First-principles data

aqueous-phase scission of the germanium–sulfur bond in GeH₂(OH)-SGeH₃ (a molecular model for GeS₂) by HCl, direct reaction with 1 M pre-associated etchant without forming an adduct, 3 extra explicit solvent waters
functional: ωB97M-V/SMD//B3LYP-D4
remark: this method missed its lab check
Gibbs energy of the reactant complex relative to the separated reactants (25 °C): 14.7 kJ/mol
Gibbs energy of the transition state relative to the separated reactants (Ge-Cl forms, Ge-S breaks and H transfer, 25 °C): 61.3 kJ/mol
Gibbs energy of the product complex relative to the separated reactants (25 °C): 20.7 kJ/mol

the aqueous oxidation of the Si-Si bond of Si(OH)3-SiH3 (a cluster model of silicon) by HOCl, 3 further explicit waters, etchant at 1 mol/L, one-step oxidation
functional: PBE0-D3(BJ)/SMD//B3LYP-D4
remark: this method missed its lab check
Gibbs energy of the reactant complex relative to the separated reactants (25 °C): 16.7 kJ/mol
Gibbs energy of the transition state relative to the separated reactants (2 Si-O bonds form, Si-Si breaks, O-Cl breaks and 3 H transfers, 25 °C): 71.1 kJ/mol
Gibbs energy of the product complex relative to the separated reactants (25 °C): -455.0 kJ/mol

aqueous-phase splitting by the OH⁻ ion of the Ga–N linkage in the [Ga(OH)₃–NH₂]⁻ cluster representing GaN at high pH, microsolvated by 3 additional H2O, c(etchant) = 1 mol/L, bond hydrolysis
functional: PBE0-D3(BJ)/SMD//B3LYP-D4
remark: this method missed its lab check; continuum solvation is poor at so high a charge; includes the metal's uptake of water; the metal may hold too few waters
Gibbs energy of the reactant complex relative to the separated reactants (25 °C): 11.7 kJ/mol
Gibbs energy of the transition state relative to the separated reactants (Ga-N breaks, 25 °C): 19.6 kJ/mol
Gibbs energy of the product complex relative to the separated reactants (25 °C): -1.4 kJ/mol

splitting of the Si–Si linkage of SiH₃-SiH₃ (a cluster representing silicon) by HCl dissolved in water, direct reaction with 1 M pre-associated etchant without forming an adduct, 3 extra explicit solvent waters
functional: PBE0-D3(BJ)/SMD//B3LYP-D4
remark: this method missed its lab check
Gibbs energy of the reactant complex relative to the separated reactants (25 °C): 28.8 kJ/mol
Gibbs energy of the transition state relative to the separated reactants (Si-Cl forms, Si-Si breaks and H transfer, 25 °C): 131.6 kJ/mol

bond-breaking attack by aqueous F⁻, with NH₄⁺ present, on the Si–O bond of the low-k SiOCH model cluster Si(OSiH₃)₂(CH₃)–OSiH₃, 1 M pre-complexed etchant, +3 explicit H2O, associative route
functional: r²SCAN-D4/SMD//B3LYP-D4
remark: this method missed its lab check
Gibbs energy of the reactant complex relative to the separated reactants (25 °C): 32.8 kJ/mol
Gibbs energy of the first transition state relative to the separated reactants (Si-F forms, 25 °C): 53.9 kJ/mol
Gibbs energy of the intermediate relative to the separated reactants (adduct, 25 °C): 46.9 kJ/mol
Gibbs energy of the second transition state relative to the separated reactants (Si-O breaks, 25 °C): 72.9 kJ/mol
Gibbs energy of the product complex relative to the separated reactants (25 °C): 52.2 kJ/mol

aqueous cleavage of the B-N bond of B(OH)2-NHBH2 (a cluster model of boron nitride) by HF, 3 additional explicit H₂O, etchant at 1 mol L⁻¹, associative reaction path
functional: DLPNO-CCSD(T)/CBS//B3LYP-D4 plus ωB97M-V/SMD solvation
remark: this method missed its lab check
Gibbs energy of the reactant complex relative to the separated reactants (25 °C): 24.8 kJ/mol
Gibbs energy of the first transition state relative to the separated reactants (B-F forms and H transfer, 25 °C): 66.6 kJ/mol
Gibbs energy of the first intermediate relative to the separated reactants (adduct, 25 °C): 44.0 kJ/mol
Gibbs energy of the second transition state relative to the separated reactants (H transfer, 25 °C): 73.9 kJ/mol
Gibbs energy of the second intermediate relative to the separated reactants (adduct, 25 °C): 42.4 kJ/mol
Gibbs energy of the product complex relative to the separated reactants (25 °C): -17.0 kJ/mol

H₂F₃⁻ attack on a Si(OH)₂F-OSi(OH)₃ cluster representing SiO₂ with Si–O bond rupture in aqueous medium, 3 additional explicit H₂O, etchant at 1 mol L⁻¹, associative reaction path
functional: ωB97M-V/C-PCM//B3LYP-D4
remark: this method missed its lab check
Gibbs energy of the reactant complex relative to the separated reactants (25 °C): 14.4 kJ/mol
Gibbs energy of the first transition state relative to the separated reactants (Si-F forms and 2 H transfers, 25 °C): 27.1 kJ/mol
Gibbs energy of the first intermediate relative to the separated reactants (adduct, 25 °C): 6.2 kJ/mol
Gibbs energy of the second transition state relative to the separated reactants (H transfer, 25 °C): 22.9 kJ/mol
Gibbs energy of the second intermediate relative to the separated reactants (adduct, 25 °C): 20.4 kJ/mol
Gibbs energy of the third transition state relative to the separated reactants (Si-O breaks, 25 °C): 25.3 kJ/mol

aqueous cleavage of the Si-O bond of Si(CH3)-O at a corner of the cage Si4O6, whose other corners bear H (a cluster model of a low-k organosilicate) by acid hydrolysis with H3O⁺, 3 additional explicit water molecules, 1 M etchant, direct pathway without adduct formation
functional: ωB97M-V/C-PCM//B3LYP-D4
remark: this method missed its lab check; probably too high, as the hydronium must stay beside the bond
Gibbs energy of the reactant complex relative to the separated reactants (25 °C): 36.1 kJ/mol
Gibbs energy of the transition state relative to the separated reactants (Si-O forms, Si-O breaks and 2 H transfers, 25 °C): 79.7 kJ/mol
Gibbs energy of the product complex relative to the separated reactants (25 °C): -12.4 kJ/mol

Ga-O bond breaking by F⁻(aq) in Ga₂O₃ modeled as a Ga(OH)₂(H₂O)-OGa(OH)₂(H₂O) cluster, 3 additional explicit waters, etchant concentration 1 mol/L, via initial coordination of the entering group to the metal
functional: LC-ωPBE-D3(BJ)/SMD//B3LYP-D4
remark: this method missed its lab check; includes the metal's uptake of water; the metal may hold too few waters; forms with a further bridge, which can be much lower, were left out
Gibbs energy of the reactant complex relative to the separated reactants (25 °C): 6.1 kJ/mol
Gibbs energy of the first transition state relative to the separated reactants (Ga-F forms, 25 °C): 38.0 kJ/mol
Gibbs energy of the intermediate relative to the separated reactants (with the bond whole and a new group other than water on the metal, 25 °C): -5.9 kJ/mol
Gibbs energy of the second transition state relative to the separated reactants (Ga-O breaks, 25 °C): 21.2 kJ/mol
Gibbs energy of the product complex relative to the separated reactants (25 °C): 6.3 kJ/mol

Si–O bond scission in Si(OSiH₃)₂(CH₃)–OSiH₃ (low-k SiCOH cluster model) by H₃PO₄ together with H₃O⁺ in water, direct reaction with 1 M pre-associated etchant without forming an adduct, 3 extra explicit solvent waters
functional: r²SCAN-D4/SMD//B3LYP-D4
remark: this method missed its lab check
Gibbs energy of the reactant complex relative to the separated reactants (25 °C): 24.3 kJ/mol
Gibbs energy of the transition state relative to the separated reactants (Si-O forms, Si-O breaks and 2 H transfers, 25 °C): 71.2 kJ/mol
Gibbs energy of the product complex relative to the separated reactants (25 °C): 27.1 kJ/mol

Si–O bond cleavage in Si(OH)₃-OSn(OH)₃ (tin silicate cluster model) by HF₂⁻ in aqueous solution, 3 additional explicit H₂O, etchant at 1 mol L⁻¹, associative reaction path
functional: ωB97M-V/SMD//B3LYP-D4
remark: this method missed its lab check; includes the metal's uptake of water; the metal may hold too few waters; forms with a further bridge, which can be much lower, were left out
Gibbs energy of the reactant complex relative to the separated reactants (25 °C): -47.7 kJ/mol
Gibbs energy of the first transition state relative to the separated reactants (Si-F forms, 25 °C): -4.6 kJ/mol
Gibbs energy of the first intermediate relative to the separated reactants (adduct, 25 °C): -18.2 kJ/mol
Gibbs energy of the second intermediate relative to the separated reactants (adduct, 25 °C): -24.8 kJ/mol
Gibbs energy of the third transition state relative to the separated reactants (3 H transfers, 25 °C): -6.6 kJ/mol
Gibbs energy of the third intermediate relative to the separated reactants (adduct, 25 °C): -39.2 kJ/mol

Si-O bond breaking by H2O in the water-solvated Si(OSiH₃)₃-OH cluster model of SiO₂, 3 additional explicit water molecules, pure water, associative mechanism
functional: r²SCAN-D4/SMD//B3LYP-D4
remark: this method missed its lab check
Gibbs energy of the reactant complex relative to the separated reactants (25 °C): 10.6 kJ/mol
Gibbs energy of the first intermediate relative to the separated reactants (adduct, 25 °C): 50.9 kJ/mol
Gibbs energy of the second intermediate relative to the separated reactants (adduct, 25 °C): 68.4 kJ/mol
Gibbs energy of the third intermediate relative to the separated reactants (adduct, 25 °C): 51.9 kJ/mol
Gibbs energy of the product complex relative to the separated reactants (25 °C): 12.5 kJ/mol

SiHF₂-GeH₃ + CH3C(O)OOH reaction in water (Si-Ge bond oxidation, cluster model of SiGe), explicit solvation by 3 extra waters, 1 molar etchant, oxidation in more than one elementary step
functional: r²SCAN-D4/SMD//B3LYP-D4
remark: this method missed its lab check
Gibbs energy of the reactant complex relative to the separated reactants (25 °C): 24.5 kJ/mol
Gibbs energy of the first transition state relative to the separated reactants (Si-O forms and H transfer, 25 °C): 22.2 kJ/mol
Gibbs energy of the intermediate relative to the separated reactants (adduct, 25 °C): 17.5 kJ/mol
Gibbs energy of the second transition state relative to the separated reactants (Ge-O forms, Si-Ge breaks, O-O breaks and H transfer, 25 °C): 11.1 kJ/mol
Gibbs energy of the product complex relative to the separated reactants (25 °C): -445.6 kJ/mol

rupture of the silicon–carbon bond of the low-k organosilicate model compound SiF₃-CH₃ by the F⁻ anion in an aqueous medium, 2 additional explicit H₂O, etchant at 1 mol L⁻¹, associative reaction path
functional: ωB97M-V/SMD//B3LYP-D4
remark: this method missed its lab check
Gibbs energy of the reactant complex relative to the separated reactants (25 °C): 35.4 kJ/mol
Gibbs energy of the intermediate relative to the separated reactants (adduct, 25 °C): -21.6 kJ/mol
Gibbs energy of the second transition state relative to the separated reactants (Si-O forms, Si-C breaks and H transfer, 25 °C): 108.3 kJ/mol
Gibbs energy of the product complex relative to the separated reactants (25 °C): -122.3 kJ/mol

the aqueous cleavage of the Si-O bond of Si(OH)2F-OSiH3 (a cluster model of SiO2) by HF with H3O⁺, 3 further explicit waters, etchant at 1 mol/L, its parts already together, associative path
functional: LC-ωPBE-D3(BJ)/SMD//B3LYP-D4
remark: this method missed its lab check
Gibbs energy of the reactant complex relative to the separated reactants (25 °C): 25.5 kJ/mol
Gibbs energy of the first transition state relative to the separated reactants (Si-F forms and H transfer, 25 °C): 59.1 kJ/mol
Gibbs energy of the first intermediate relative to the separated reactants (adduct, 25 °C): 37.5 kJ/mol
Gibbs energy of the second intermediate relative to the separated reactants (adduct, 25 °C): 33.2 kJ/mol
Gibbs energy of the third transition state relative to the separated reactants (Si-O breaks, 25 °C): 47.1 kJ/mol
Gibbs energy of the product complex relative to the separated reactants (25 °C): 26.4 kJ/mol

aqueous-phase scission of the tungsten–oxygen bond in WO₂(OH)-OWO₂OH (a molecular model for WO₃) by H₂SO₄, 3 extra explicit H2O, [preassociated etchant] = 1 M, via initial coordination of the entering group to the metal
functional: ωB97M-V/SMD//B3LYP-D4
remark: this method missed its lab check; includes the metal's uptake of water; the metal may hold too few waters; forms with a further bridge, which can be much lower, were left out
Gibbs energy of the reactant complex relative to the separated reactants (25 °C): 0.1 kJ/mol
Gibbs energy of the first transition state relative to the separated reactants (W-O forms, 25 °C): 11.7 kJ/mol
Gibbs energy of the first intermediate relative to the separated reactants (with the bond whole and a new group other than water on the metal, 25 °C): -25.0 kJ/mol
Gibbs energy of the second transition state relative to the separated reactants (W-O forms, 25 °C): -1.1 kJ/mol
Gibbs energy of the second intermediate relative to the separated reactants (with the bond whole and a new group other than water on the metal, 25 °C): -15.8 kJ/mol
Gibbs energy of the third transition state relative to the separated reactants (W-O breaks, 25 °C): 25.0 kJ/mol

aqueous cleavage of the Si-O bond of Si(CH2NH2)(OH)2-OSiH3 (a cluster model of a low-k film or a silane's monolayer) by F⁻, 3 additional explicit H₂O, etchant at 1 mol L⁻¹, associative reaction path
functional: ωB97M-V/SMD//B3LYP-D4
remark: this method missed its lab check
Gibbs energy of the reactant complex relative to the separated reactants (25 °C): -4.3 kJ/mol
Gibbs energy of the first transition state relative to the separated reactants (Si-F forms, 25 °C): 13.8 kJ/mol
Gibbs energy of the intermediate relative to the separated reactants (adduct, 25 °C): 8.6 kJ/mol
Gibbs energy of the second transition state relative to the separated reactants (Si-O breaks, 25 °C): 38.4 kJ/mol
Gibbs energy of the product complex relative to the separated reactants (25 °C): 10.5 kJ/mol

neutral Si–N hydrolysis of Si(OH)₃-NHSiH₃ (Si3N4 cluster model) in water, 3 additional explicit water molecules, pure water, associative mechanism
functional: ωB97M-V/C-PCM//B3LYP-D4
remark: this method missed its lab check
Gibbs energy of the reactant complex relative to the separated reactants (25 °C): 14.0 kJ/mol
Gibbs energy of the first transition state relative to the separated reactants (Si-O forms and 2 H transfers, 25 °C): 88.2 kJ/mol
Gibbs energy of the intermediate relative to the separated reactants (adduct, 25 °C): 30.4 kJ/mol
Gibbs energy of the product complex relative to the separated reactants (25 °C): -18.3 kJ/mol

aqueous Si-N acid hydrolysis of Si(NHSiH₃)F₂-NHSiH₃ (SiN cluster model) with H₃O⁺, 3 additional explicit H₂O, etchant at 1 mol L⁻¹, associative reaction path
functional: ωB97M-V/C-PCM//B3LYP-D4
remark: this method missed its lab check
Gibbs energy of the reactant complex relative to the separated reactants (25 °C): 41.7 kJ/mol
Gibbs energy of the first transition state relative to the separated reactants (Si-O forms, 25 °C): 53.4 kJ/mol
Gibbs energy of the first intermediate relative to the separated reactants (adduct, 25 °C): 22.5 kJ/mol
Gibbs energy of the second intermediate relative to the separated reactants (adduct, 25 °C): 32.0 kJ/mol
Gibbs energy of the third transition state relative to the separated reactants (Si-N breaks, 25 °C): 36.0 kJ/mol
Gibbs energy of the product complex relative to the separated reactants (25 °C): -47.6 kJ/mol

the aqueous cleavage of the In-O bond of In(OH)2(H2O)-OGa(OH)2(H2O) (a cluster model of an oxide of In, Ga, Zn or Sn, such as IGZO or ITO) by oxalic acid, 3 further explicit waters, etchant at 1 mol/L, a path on which the metal first binds the new group
functional: LC-ωPBE-D3(BJ)/SMD//B3LYP-D4
remark: this method missed its lab check; includes the metal's uptake of water; the metal may hold too few waters; forms with a further bridge, which can be much lower, were left out
Gibbs energy of the reactant complex relative to the separated reactants (25 °C): -15.3 kJ/mol
Gibbs energy of the first transition state relative to the separated reactants (In-O forms, 25 °C): 9.8 kJ/mol
Gibbs energy of the first intermediate relative to the separated reactants (with the bond whole and a new group other than water on the metal, 25 °C): -48.5 kJ/mol
Gibbs energy of the second intermediate relative to the separated reactants (with the bond whole and a new group other than water on the metal, 25 °C): -109.9 kJ/mol
Gibbs energy of the third transition state relative to the separated reactants (In-O breaks, 25 °C): -39.5 kJ/mol
Gibbs energy of the product complex relative to the separated reactants (25 °C): -77.5 kJ/mol

rupture of the silicon–carbon bond of the low-k organosilicate model compound Si(OSiH₃)(OH)₂-CH₃ by the F⁻ anion in an aqueous medium, 3 additional explicit H₂O, etchant at 1 mol L⁻¹, associative reaction path
functional: LC-ωPBE-D3(BJ)/SMD//B3LYP-D4
remark: this method missed its lab check
Gibbs energy of the reactant complex relative to the separated reactants (25 °C): 24.7 kJ/mol
Gibbs energy of the first transition state relative to the separated reactants (Si-F forms, 25 °C): 66.5 kJ/mol
Gibbs energy of the intermediate relative to the separated reactants (adduct, 25 °C): 52.8 kJ/mol
Gibbs energy of the second transition state relative to the separated reactants (Si-C breaks and H transfer, 25 °C): 179.7 kJ/mol
Gibbs energy of the product complex relative to the separated reactants (25 °C): -53.8 kJ/mol

aqueous oxidation of the Si-Ge bond of SiH2(GeH3)-GeH3 (a cluster model of SiGe) by peracetic acid with HF, 3 extra waters included explicitly, relative to the preassociated etchant at 1 M, single-step oxidation path
functional: PBE0-D3(BJ)/SMD//B3LYP-D4
remark: this method missed its lab check
Gibbs energy of the reactant complex relative to the separated reactants (25 °C): 19.4 kJ/mol
Gibbs energy of the transition state relative to the separated reactants (Si-O forms, Ge-O forms, Si-Ge breaks, O-O breaks and 2 H transfers, 25 °C): 106.4 kJ/mol
Gibbs energy of the product complex relative to the separated reactants (25 °C): -388.8 kJ/mol

Al–F bond cleavage in AlF₂(H₂O)₃-F by HF in aqueous solution, 3 additional explicit waters, etchant concentration 1 mol/L, via initial coordination of the entering group to the metal
functional: DLPNO-CCSD(T)/CBS//B3LYP-D4 plus ωB97M-V/SMD solvation
remark: this method missed its lab check
Gibbs energy of the reactant complex relative to the separated reactants (25 °C): 2.7 kJ/mol
Gibbs energy of the first transition state relative to the separated reactants (Al-F forms and H transfer, 25 °C): 26.3 kJ/mol
Gibbs energy of the intermediate relative to the separated reactants (with the bond whole and a new group other than water on the metal, 25 °C): -3.4 kJ/mol
Gibbs energy of the second transition state relative to the separated reactants (Al-F breaks and H transfer, 25 °C): 25.7 kJ/mol
Gibbs energy of the product complex relative to the separated reactants (25 °C): 10.5 kJ/mol

aqueous Si-N acid hydrolysis of Si(NH₂)(OH)₂-N(SiH₃)₂ (SiN cluster model) with H₃O⁺, 3 additional explicit H₂O, etchant at 1 mol L⁻¹, associative reaction path
functional: r²SCAN-D4/SMD//B3LYP-D4
remark: this method missed its lab check
Gibbs energy of the reactant complex relative to the separated reactants (25 °C): -12.0 kJ/mol
Gibbs energy of the first transition state relative to the separated reactants (Si-O forms, 25 °C): 5.9 kJ/mol
Gibbs energy of the first intermediate relative to the separated reactants (adduct, 25 °C): -3.7 kJ/mol
Gibbs energy of the second intermediate relative to the separated reactants (adduct, 25 °C): 1.7 kJ/mol
Gibbs energy of the third transition state relative to the separated reactants (H transfer, 25 °C): 16.5 kJ/mol
Gibbs energy of the third intermediate relative to the separated reactants (adduct, 25 °C): -11.5 kJ/mol